Simulation summary

a free-standing (110) film of 6 cation layers cut from rutile (P42/mnm) TiO2, 2×1 cell, bare, doped with 1 Si for Ti per 38 Å² cell, dopants in the outermost cation layer by r2SCAN on r2SCAN+rVV10 geometries (remark: the same calculation in r2SCAN+rVV10 missed its lab check) => dopant segregation energy referenced to the film's central layers (negative when segregation is favoured) -0.124 eV per Si
cubic perovskite strontium titanate, Arᵢ, using elemental reference phases for the atomic chemical potentials by hybrid DFT (HSE06) (remark: a lower state may be missing; the guest may have taken a host atom's site; not checked against measurements) => defect formation energy of the 0 charge state for EF at the valence band edge 7.22 eV
hydroxylated monoclinic ZrO₂(-111), with 2.3 terminal OH, 2.3 bridging OH and 2.3 H₂O per nm², reaction O-H* + AlCl3 → O-AlCl2* + HCl (first ligand exchange), simulation cell of area 1.33 nm² by transition-state theory on HSE06-D3(BJ)//r2SCAN+rVV10 (remark: r2SCAN+rVV10 missed its lab check on barriers; a higher saddle may lie on the way; other bonds change too; the products lie above the transition state) => log10 of the rate constant (s⁻¹) for reaction from the adsorbed state at 100 °C -2.9, log10 of the rate constant (s⁻¹) for reaction from the adsorbed state at 200 °C 0.3, log10 of the rate constant (s⁻¹) for reaction from the adsorbed state at 300 °C 2.5, log10 of the rate constant (s⁻¹) for reaction from the adsorbed state at 400 °C 4.0
hydroxylated (-111) face of monoclinic-phase HfO₂ bearing 2.3 terminal and 2.3 bridging OH groups per square nanometer, surface Hf atom (bonded to 6 O, and to O of the adsorbate; 1.9 Å below the adsorbate-free surface's top heavy atom) beside the adsorbed product of the step O-Ta(NMe2)4* + H2O → O-Ta(NMe2)3(OH)* + HNMe2 (earlier: Ta(NMe2)5 binds at O-H and loses NMe2 as HNMe2), θ = 0.76 nm⁻² by r2SCAN+rVV10 (remark: the product may have lower forms) => shortest Hf–O bond length 2.04 Å, largest bond length d(Hf–O) 2.24 Å, r(Hf_surf–O_ads) 2.19 Å
an O vacancy with added F near the interface of Al2O3 on GaN(0001), 4.8 Å into the amorphous Al2O3 from interface 1, the Ga face, (0001), of GaN against Al2O3 by hybrid DFT (HSE06) (remark: one site in one model) => M_tot (spin) for charge state +1 0.00 μ_B, length of the shortest bond formed by the F atom, with Al, charge state +1 1.766 Å, IAO partial charge on F (charge state +1) -0.48 e
pristine TiN(100), ordered monolayer of the amine C10H6F17N (R-NH2 → RNH2*, R = 1H,1H,2H,2H-perfluorodecyl), 2.8 × 10¹⁴ molecules/cm², 1 per cell by rev-vdW-DF2 => number of gauche defects in the tails 0 per cell, average number of bonds between adsorbate and surface, Nb 1 per molecule, adsorbate nitrogen to surface titanium bond length 2.31 Å
gaseous IrH(hfac)Cl(CO), hfac: hexafluoroacetylacetonate by ωB97X-D3(BJ) => molecular dipole moment 3.08 D
4H-SiC (P63mc), interstitial Al, 4H polytype, charge +1, no free-carrier scattering, 1e20 defects/cm³ by PBEsol (partly with r2SCAN force constants) + T-matrix and Boltzmann transport (remark: the same calculation in r2SCAN missed its lab check on dopants that give free carriers; the defect's scattering is probably a little low; from a small supercell, whose images affect the defect strongly) => κL (⊥ c, 300 K) 179 W/m-K, κph(300 K) along c 169 W/m-K
non-crystalline In–Ga–Zn oxide with [In]:[Ga]:[Zn] = 5:1:6, Zn atom (bonded to 4 O at 1.90 to 2.07 Å) (the lower in coupling of 2 such), pristine, quenched model 5 by HSE06 on r2SCAN geometries (remark: such values missed their lab check; a learned potential made the glass) => ⁶⁷Zn quadrupole coupling constant (C_Q) -18.7 MHz
reaction Ni(acac)2* → Ni(acac)* + acac* on Al-terminated Ni2Al3(10-11), acac: acetylacetonate by rev-vdW-DF2 => stretched Ni-O bond length in the TS geometry (bond breaking) 2.94 Å, absolute value of the transition-state imaginary frequency, frozen slab 12 cm⁻¹, net charge on the adsorbate at the saddle point (Bader partitioning) -4.77 e, zero-point energy contribution to the forward activation barrier -0.01 eV
adsorbate-free Pt (111) facet, C atom (in C12H9Co2O6; bonded to 3 H and C; one of 3 alike) of reacted dicobalt hexacarbonyl tert-butylacetylene (split into C12H9Co2O6 (on Pt) and H (on Pt)), θ = 0.94 nm⁻² by r2SCAN on r2SCAN+rVV10 geometries (remark: other products may be lower; a charge-transfer final state, so the main line may lie higher) => Bader atomic charge q(C) in the core-hole final state, hole charge counted -1.10 e, Bader electron gain ΔN of the adsorbate in response to core ionization (overestimates the transferred charge) 0.78
surface-bound P atom on Al-terminated NiAl(100) by r2SCAN+rVV10//rev-vdW-DF2 (remark: the same calculation in rev-vdW-DF2 missed its lab check) => energy of formation from PH₃(g) and H₂(g) -2.14 eV
zinc-blende InP (F-43m), Mg on In's site next to S on P's site, charge 0, atom: Mg with 3 P at 2.50 Å and 1 S at 2.53 Å, part of the defect by DFT (r2SCAN) => net Bader charge on Mg in the ground state 1.56 e
non-crystalline In–Ga–Zn oxide with [In]:[Ga]:[Zn] = 10:1:1, In atom (neighbours O at 2.05, 2.06, 2.13, 2.24 and 2.25 Å; nearest metal In at 3.10 Å; 3.58 Å from the defect) at an O vacancy (charge +2; the missing O was bonded to 2 In and 1 Ga; nearest metals Ga at 1.3 Å, In at 2.4 Å, In at 2.5 Å, Zn at 2.9 Å and In at 3.3 Å) by DFT (r2SCAN) (remark: such values missed their lab check, which had only other elements; a learned potential made the glass; includes a lasting rearrangement of the glass) => ¹¹⁵In nuclear quadrupole coupling constant (C_Q) 282 MHz, asymmetry ηQ of the quadrupole coupling tensor 0.32
bare Ir(111), ordered monolayer of the carboxylic acid C13H10O2 (R-COOH → RCOO* + ½ H2, R = biphenyl-4-yl), 3.93 molecules per nm², 2 per cell by r2SCAN+rVV10 on rev-vdW-DF2 geometries (remark: not checked against measurements; a thicker slab probably binds a little more strongly) => ΔE_rxn per molecule (vs uncoated surface + gas, negative if favourable) -1.59 eV
pristine MgO(100), etch step SOCl2(g) → Cl (on 1 Mg) + SOCl (on 2 Mg and 1 O), with the surface's Mg-O parted (SOCl2 breaking its S-Cl bond), in-plane cell area of 1.41 nm² by r2SCAN+rVV10 => dipole change Δμ per cell along the outward surface normal (adsorbed-product state minus starting surface) -0.93 e Å